{"compound": "C16H12F2N2O", "space_group": "P-1", "method": "r²SCAN+rVV10", "hole mass (along [01−1]) [m_e]": 4.3, "hole mass (along a) [m_e]": 15}